DFT results

W5B4C (space group P-4m2) was studied in r2SCAN, where its shear modulus equals 203 GPa and its Young's modulus equals 514 GPa.

Th2S3 (space group Pnma) was studied in r2SCAN (remark: the magnetic order is undecided), where its largest atomic moment equals 0.06 μB, its magnetisation equals 0.03 T and its size of the spin polarisation at Fermi level equals 22 %.

Sc2ZrCdB4 (space group P-6m2) was studied in r2SCAN, where its volume equals 13.3 Å³ per atom.

Within r2SCAN, Pd5Au6Sb (space group P4/mmm) is found to have a density of 15.28 g/cm³, an energy above competing phases of 22 meV/atom, a cohesive energy of 3.82 eV/atom and a states at Fermi level of 0.33 per eV per atom.

the (105) YI2 surface (space group I4/mmm) was studied in r2SCAN+rVV10, where its work function equals 3.57 eV.

Ca2PtO4 (space group Pbam) (temperature: 300) was studied in Boltzmann equation in PET-MAD, on a structure that the potential relaxed and DFT didn't, where its share of the lattice thermal conductivity that is tunnelling between modes at 300 K by the Boltzmann equation in a learned potential equals 1.79 %, its share of the heat-carrying phonons' scattering that is by four-phonon collisions at 300 K by the Boltzmann equation in a learned potential equals 6.7 %, its free path beyond which half of the heat is carried at 300 K by the Boltzmann equation in a learned potential equals 43.6 nm, its lattice thermal conductivity along a at 300 K by the Boltzmann equation in a learned potential equals 7.77 W/(m K), its lattice thermal conductivity along b at 300 K by the Boltzmann equation in a learned potential equals 11.27 W/(m K) and its lattice thermal conductivity along c at 300 K by the Boltzmann equation in a learned potential equals 29.17 W/(m K).

the (221) Au3Hg surface (space group Pm-3m) was studied in PBEsol, where its work function equals 4.86 eV.

Within Boltzmann equation in the hybrid HSE06, zinc-blende ZnS (temperature: 300) is found to have a mean lattice thermal conductivity at 300 K by the Boltzmann equation in HSE06 of 35.46 W/(m K), a lattice thermal conductivity in HSE06 at 300 K in the worst direction of 35.5 W/(m K), a ratio of the best direction's lattice thermal conductivity to the worst's at 300 K by the Boltzmann equation in HSE06 of 1.00, a mean width of the phonons, as a share of their frequency, at 300 K by the Boltzmann equation in HSE06 of 1.90 % and a share of the lattice thermal conductivity that is tunnelling between modes at 300 K by the Boltzmann equation in HSE06 of 1.00 %. Experiment gives it a thermal conductivity of 26.6 W/(m K) (cubic, single crystal, 298 K).

Within r2SCAN+rVV10 with independent particles and HSE06's gap, at long wavelengths, Cs6Cd6Te11 (space group Pmc21) (gap: HSE06, wavelength: 589, thickness: 500) is found to have a long-wave refractive index by independent particles of 2.44 and a long-wave birefringence by independent particles of 0.293.

the (10-10) PdZn5 surface (space group P-62m) was studied in r2SCAN, where its surface energy equals 0.98 J/m².

HgCd3Sb3As2P3 (space group P21) was studied in HSE06, where its calculated band gap equals 1.15 eV.

Within Boltzmann equation in r2SCAN, TaP (space group I41md) (temperature: 300) (remark: without scattering by electrons; metallic, and in good metals electrons carry most of the heat; the lattice part leaves out scattering by electrons, so may be too high) is found to have a mean lattice thermal conductivity at 300 K by the Boltzmann equation in r2SCAN of 163.90 W/(m K), a lattice thermal conductivity in its worst direction at 300 K by the Boltzmann equation in r2SCAN of 86.21 W/(m K) and a ratio of the best direction's lattice thermal conductivity to the worst's at 300 K by the Boltzmann equation in r2SCAN of 2.35.

TmHF2 (space group Pnma) was studied in r2SCAN, where its formation energy equals -3.20 eV per atom.

Ca2AsS (space group R-3m) (start: PBEsol) was studied in G₀W₀@PBEsol, where its lifetime of electrons at 2 eV by G0W0 from PBEsol equals 13.2 fs, its inelastic mean free path of electrons at 2 eV by G0W0 from PBEsol equals 7.8 nm, its lifetime of holes at 2 eV by G0W0 from PBEsol equals 2.6 fs, its inelastic mean free path of holes at 2 eV by G0W0 from PBEsol equals 0.6 nm and its inelastic mean free path of electrons at 5 eV by G0W0 from PBEsol equals 1.2 nm.

Within r2SCAN, Lu2SnC (space group R-3m) is found to have a formation energy of -0.71 eV per atom.

Tm3Ni2TaO9 (space group P21/c) was studied in r2SCAN+U, where its density equals 9.34 g/cm³ and its energy above competing phases equals 29 meV/atom.

Be2SeS (space group I-42d) was studied in r2SCAN, where its net magnetic moment equals 0.00 μB per atom.

Within r2SCAN, 2H-TaSe2 (space group P63/mmc) is found to have a net magnetic moment of 0.00 μB per atom.

MoBO3 (space group R-3c) (temperature: 300, mass of: Mo, mass: 45.0) was studied in Boltzmann equation in r2SCAN+U, with Mo's mass set to 45 (remark: without scattering by spins), where its mean lattice thermal conductivity at 300 K by the Boltzmann equation in r2SCAN+U, with one element's mass changed equals 43.51 W/(m K), its lattice thermal conductivity in its best direction at 300 K by the Boltzmann equation in r2SCAN+U, with one element's mass changed equals 44.46 W/(m K), its lattice thermal conductivity in its worst direction at 300 K by the Boltzmann equation in r2SCAN+U, with one element's mass changed equals 41.60 W/(m K), its ratio of the best direction's lattice thermal conductivity to the worst's at 300 K by the Boltzmann equation in r2SCAN+U, with one element's mass changed equals 1.07, its mean lattice thermal conductivity with one isotope of each element at 300 K by the Boltzmann equation in r2SCAN+U, with one element's mass changed equals 45.19 W/(m K) and its lattice thermal conductivity along a at 300 K by the Boltzmann equation in r2SCAN+U, with one element's mass changed equals 44.46 W/(m K).

Zr6BeAl3C8 (space group Pm) was studied in r2SCAN+rVV10, where its bulk modulus equals 211 GPa.

the (101) CsAgF2 surface (space group P4/mmm) was studied in r2SCAN, where its ionization potential equals 4.38 eV.

Ni2VO4F (space group P21/c) (temperature: 300, mass of: V, mass: 74.9) was studied in Boltzmann equation in r2SCAN+U, with V's mass set to 74.9 (remark: without scattering by spins), where its mean lattice thermal conductivity at 300 K by the Boltzmann equation in r2SCAN+U, with one element's mass changed equals 6.52 W/(m K), its lattice thermal conductivity in its best direction at 300 K by the Boltzmann equation in r2SCAN+U, with one element's mass changed equals 8.04 W/(m K), its lattice thermal conductivity in its worst direction at 300 K by the Boltzmann equation in r2SCAN+U, with one element's mass changed equals 5.16 W/(m K), its ratio of the best direction's lattice thermal conductivity to the worst's at 300 K by the Boltzmann equation in r2SCAN+U, with one element's mass changed equals 1.56, its mean lattice thermal conductivity with one isotope of each element at 300 K by the Boltzmann equation in r2SCAN+U, with one element's mass changed equals 6.56 W/(m K) and its lattice thermal conductivity along a at 300 K by the Boltzmann equation in r2SCAN+U, with one element's mass changed equals 6.37 W/(m K).

Within HSE06, Sc2Sn3TeO12 (space group Cmmm) is found to have a calculated band gap of 3.57 eV.

Zn4Si10O23F2 (space group P21212) was studied in r2SCAN, where its shear modulus equals 27 GPa and its Young's modulus equals 67 GPa.